Formula; Symmetry; Case; Method; ΔV/V [%]
NbO2; I4_1/amd, #141; 9 GPa; PBE; -4.703
TiReSe4; P-6m2, #187; 1.5 GPa; PBE+D3(BJ); -2.903
D022 NbGa3; -; 10 GPa; PBEsol; -6.107
CrReS6; P4/m; at 20 GPa; PBEsol; -11.68
ReSSe; P63mc; at 3 GPa; rev-vdW-DF2; -5.051
ZrRuBi; P-62m; at 6 GPa; PBEsol; -3.445
nickeline (NiAs); P6_3/mmc, #194; 10 GPa; PBE; -6.343
Zr3Si3P8; P-6, #174; 5 GPa; PBEsol; -5.826
Y2CuO4; I4/mmm; at 8 GPa; PBEsol; -4.536
ordered GaTe0.5Se0.5; P-6m2, #187; 1 GPa; PBE+D3(BJ); -3.187
L11 NiCu; R-3m, #166; 4.5 GPa; PBEsol; -2.105
Mo3ReS8; P-6m2, #187; 1.5 GPa; r²SCAN+D3(BJ); -2.911
KAg2PS4; I-42m, #121; 2 GPa; PBEsol; -4.576
Ca2ScNbO6; P4/mmm, #123; 3 GPa; PBEsol; -1.721
ordered Ta1.5Nb0.5S5; P4mm, #99; 4 GPa; PBE; -7.924
CdS; P6_3mc, #186; 1 GPa; PBE; -1.801
SnO2; P3_221, #154; 4 GPa; PBE; -18.80
In4Ga4SSe7; P3m1, #156; 2 GPa; PBE+D3(BJ); -5.510
LiScFe2O4; P4/mmm, #123; 2 GPa; PBE; -2.009
PbSnSSe; P-6m2, #187; 1 GPa; r²SCAN+rVV10; -5.955
Ga4PBi2Sb; I-42m, #121; 2 GPa; PBEsol; -3.472
VSn2S6; P-3m1, #164; 1 GPa; rev-vdW-DF2; -2.929
MnFeNi6; P4/mmm, #123; 5 GPa; PBEsol; -2.237
RuNiSi4; R-3m; at 10 GPa; PBEsol; -5.205